First-principles data

Within r2SCAN+rVV10 shifted to the HSE06 gap, Br6Cs2Tc (Fm-3m) is found to have a refractive index n (λ → ∞) of 2.04, an optical permittivity ε_opt of 4.15, a refractive index at 589 nm of 2.17, a direct absorption onset at α = 1 μm⁻¹ of 2.99 eV, a calculated absorption onset energy minus bandgap of 0.26 eV and a direct absorption onset at α = 10 μm⁻¹ of 3.04 eV.
RbSnSeS2 (P-1) was studied in r2SCAN+rVV10 shifted to the HSE06 gap, where its refractive index n (λ → ∞) equals 2.33, its optical permittivity ε_opt equals 5.43, its refractive index at 589 nm equals 2.52, its long-wavelength refractive-index anisotropy equals 0.385, its Δn(589 nm) equals 0.543 and its direct absorption onset at α = 1 μm⁻¹ equals 2.46 eV.
CsMnCl3 (R-3m) was studied in r2SCAN+U+rVV10 shifted to the HSE06 gap, where its refractive index n (λ → ∞) equals 1.75, its optical permittivity ε_opt equals 3.06, its refractive index at 589 nm equals 1.77, its long-wavelength refractive-index anisotropy equals 0.013, its Δn(589 nm) equals 0.015 and its Abbe no. equals 43. As measured, it has a refractive index of 1.7197 (I, at 629 nm, along c).
Within r2SCAN shifted to the HSE06 gap, Rb2Y2SnO6 (C2/m) is found to have a refractive index n (λ → ∞) of 1.77, an optical permittivity ε_opt of 3.14, a refractive index at 589 nm of 1.80, a long-wavelength refractive-index anisotropy of 0.087, a Δn(589 nm) of 0.095 and an Abbe no. of 39.
FrLuPo2 (R-3m) was studied in r2SCAN shifted to the HSE06 gap + SOC, where its refractive index n (λ → ∞) equals 2.87, its optical permittivity ε_opt equals 8.24, its refractive index at 589 nm equals 3.54, its long-wavelength refractive-index anisotropy equals 0.103, its Δn(589 nm) equals 0.864 and its direct absorption onset at α = 1 μm⁻¹ equals 1.13 eV.
Within r2SCAN+rVV10 shifted to the HSE06 gap, Rb3NbTe3Se (R3m) is found to have a refractive index n (λ → ∞) of 2.34, an optical permittivity ε_opt of 5.47, a refractive index at 589 nm of 2.90, a long-wavelength refractive-index anisotropy of 0.107, a Δn(589 nm) of 0.331 and a direct absorption onset at α = 1 μm⁻¹ of 1.87 eV.
CsYSnBr6 (P312) was studied in r2SCAN+rVV10 shifted to the HSE06 gap, where its refractive index n (λ → ∞) equals 1.87, its optical permittivity ε_opt equals 3.49, its refractive index at 589 nm equals 1.94, its long-wavelength refractive-index anisotropy equals 0.048, its Δn(589 nm) equals 0.065 and its Abbe no. equals 17.
Within r2SCAN+rVV10 shifted to the HSE06 gap, C6H8N4O2 (P2_1/c) is found to have a refractive index n (λ → ∞) of 2.38, an optical permittivity ε_opt of 5.66, a long-wavelength refractive-index anisotropy of 0.859, a Δn(589 nm) of 3.111, a direct absorption onset at α = 1 μm⁻¹ of 1.23 eV and a calculated absorption onset energy minus bandgap of 0.04 eV.
LiGaCl4 (lithium tetrachlorogallate) (I-4) was studied in r2SCAN+rVV10 shifted to the HSE06 gap, where its refractive index n (λ → ∞) equals 1.67, its optical permittivity ε_opt equals 2.80, its refractive index at 589 nm equals 1.69, its long-wavelength refractive-index anisotropy equals 0.002, its Δn(589 nm) equals 0.002 and its Abbe no. equals 45.
Within r2SCAN+rVV10 shifted to the HSE06 gap, Br4Gd4Re (P4/ncc) is found to have a refractive index n (λ → ∞) of 3.40, an optical permittivity ε_opt of 11.6, a refractive index at 589 nm of 3.24, a long-wavelength refractive-index anisotropy of 0.938, a Δn(589 nm) of 0.308 and a direct absorption onset at α = 1 μm⁻¹ of 0.53 eV.
Within r2SCAN+rVV10 shifted to the HSE06 gap, Sb4Se7Sn (P-3m1) is found to have a refractive index n (λ → ∞) of 5.10, an optical permittivity ε_opt of 26.0, a refractive index at 589 nm of 5.62, a long-wavelength refractive-index anisotropy of 0.255, a Δn(589 nm) of 0.890 and a direct absorption onset at α = 1 μm⁻¹ of 0.64 eV.
Br6MnRb2Sr (Fm-3m) was studied in r2SCAN+U+rVV10 shifted to the HSE06 gap, where its refractive index n (λ → ∞) equals 1.74, its optical permittivity ε_opt equals 3.04, its refractive index at 589 nm equals 1.78, its Abbe no. equals 32, its direct absorption onset at α = 1 μm⁻¹ equals 5.07 eV and its calculated absorption onset energy minus bandgap equals 0.15 eV.
LiZn2GaSe4 (I-42m) was studied in r2SCAN shifted to the HSE06 gap, where its refractive index n (λ → ∞) equals 2.40, its optical permittivity ε_opt equals 5.76, its refractive index at 589 nm equals 2.55, its long-wavelength refractive-index anisotropy equals 0.010, its Δn(589 nm) equals 0.018 and its direct absorption onset at α = 1 μm⁻¹ equals 2.82 eV.
CaTeF6 (C2/m) was studied in r2SCAN shifted to the HSE06 gap + SOC, where its refractive index n (λ → ∞) equals 1.53, its optical permittivity ε_opt equals 2.33, its refractive index at 589 nm equals 1.55, its long-wavelength refractive-index anisotropy equals 0.001, its Δn(589 nm) equals 0.001 and its Abbe no. equals 29.
Within r2SCAN+rVV10 shifted to the HSE06 gap, PdPmSb (F-43m) (remark: 4f levels left out) is found to have a refractive index n (λ → ∞) of 3.92, an optical permittivity ε_opt of 15.4, a refractive index at 589 nm of 4.34, a direct absorption onset at α = 1 μm⁻¹ of 1.39 eV, a calculated absorption onset energy minus bandgap of 0.93 eV and a direct absorption onset at α = 10 μm⁻¹ of 1.47 eV.
C6H4BCl3N2Se (C2/m) was studied in r2SCAN+rVV10 shifted to the HSE06 gap, where its refractive index n (λ → ∞) equals 1.97, its optical permittivity ε_opt equals 3.87, its refractive index at 589 nm equals 2.14, its long-wavelength refractive-index anisotropy equals 0.597, its Δn(589 nm) equals 0.841 and its direct absorption onset at α = 1 μm⁻¹ equals 2.38 eV.
C17H20O2 (P-1) was studied in r2SCAN+rVV10 shifted to the HSE06 gap, where its refractive index n (λ → ∞) equals 1.78, its optical permittivity ε_opt equals 3.16, its refractive index at 589 nm equals 1.84, its long-wavelength refractive-index anisotropy equals 0.396, its Δn(589 nm) equals 0.489 and its Abbe no. equals 17.
Within r2SCAN shifted to the HSE06 gap, Cl2Cs2CuF4 (I4/mmm) is found to have a refractive index n (λ → ∞) of 1.78, an optical permittivity ε_opt of 3.16, a refractive index at 589 nm of 1.85, a long-wavelength refractive-index anisotropy of 0.520, a Δn(589 nm) of 0.664 and a direct absorption onset at α = 1 μm⁻¹ of 3.59 eV.
Within r2SCAN shifted to the HSE06 gap, Ca11GaP9 (Iba2) is found to have a refractive index n (λ → ∞) of 2.91, an optical permittivity ε_opt of 8.49, a refractive index at 589 nm of 3.42, a long-wavelength refractive-index anisotropy of 0.060, a Δn(589 nm) of 0.071 and a direct absorption onset at α = 1 μm⁻¹ of 2.36 eV.
BaInP (P3m1) was studied in r2SCAN+rVV10 shifted to the HSE06 gap, where its refractive index n (λ → ∞) equals 3.57, its optical permittivity ε_opt equals 12.7, its refractive index at 589 nm equals 4.00, its long-wavelength refractive-index anisotropy equals 0.032, its Δn(589 nm) equals 0.563 and its direct absorption onset at α = 1 μm⁻¹ equals 0.85 eV.
C6H11N3O3 (P2_1) was studied in r2SCAN+rVV10 shifted to the HSE06 gap, where its refractive index n (λ → ∞) equals 1.58, its optical permittivity ε_opt equals 2.50, its refractive index at 589 nm equals 1.60, its long-wavelength refractive-index anisotropy equals 0.020, its Δn(589 nm) equals 0.021 and its Abbe no. equals 53.
Within r2SCAN shifted to the HSE06 gap, CuF6ScTl (C2) is found to have a refractive index n (λ → ∞) of 1.52, an optical permittivity ε_opt of 2.30, a refractive index at 589 nm of 1.53, a long-wavelength refractive-index anisotropy of 0.040, a Δn(589 nm) of 0.043 and an Abbe no. of 57.
Within r2SCAN shifted to the HSE06 gap, alamosite (lead metasilicate) is found to have a refractive index n (λ → ∞) of 1.91, an optical permittivity ε_opt of 3.64, a refractive index at 589 nm of 1.95, a long-wavelength refractive-index anisotropy of 0.017, a Δn(589 nm) of 0.021 and an Abbe no. of 30. As measured, PbSiO3 (P2/c) has a refractive index of 1.947 (alamosite, at 589 nm, least principal value) and a size of the birefringence of 0.021 (alamosite, single crystal, at 589 nm).
Within r2SCAN+rVV10 shifted to the HSE06 gap, RbZnPuSe3 (Cmcm) is found to have a refractive index n (λ → ∞) of 2.25, an optical permittivity ε_opt of 5.04, a refractive index at 589 nm of 2.38, a long-wavelength refractive-index anisotropy of 0.187, a Δn(589 nm) of 0.296 and a direct absorption onset at α = 1 μm⁻¹ of 2.64 eV.